Calculated properties

When an ultrathin sheet of BiIn$_{2}$SbTe$_{6}$ in Pm, No. 6 (1 layer thick) is calculated with HSE06+D3, the VBM depth below vacuum is 5.40 eV.

When CsIF$_{6}$(11-20) surface in R-3, No. 148 (12.2 Å thick) is calculated with HLE16, the VBM depth below vacuum is 10.14 eV.

When Ba$_{2}$AuP(11-20) surface in R-3m, No. 166 (9.3 Å thick) is calculated with r²SCAN+D3(BJ), the VBM depth below vacuum is 3.21 eV.

When LuNbO$_{4}$(001) surface in C2/m, No. 12 (20.2 Å thick) is calculated with r2SCAN, the VBM depth below vacuum is 7.66 eV.

We ran HISS on HgAsP(11-20) surface in R3m, No. 160 (5.1 Å thick) and found that its VBM depth below vacuum is 4.78 eV.

We ran HISS+SOC on Pb$_{4}$Cd$_{2}$S$_{3}$Se$_{3}$(010) surface in C2/m, No. 12 (12.4 Å thick) and found that its VBM depth below vacuum is 5.26 eV.

We ran HISS on CaMgS$_{2}$(001) surface in Cmcm, No. 63 (16.4 Å thick) and found that its VBM depth below vacuum is 6.09 eV.

When HgZnSSe(110) surface in P222$_{1}$, No. 17 (12.2 Å thick) is calculated with HISS, the VBM depth below vacuum is 6.48 eV.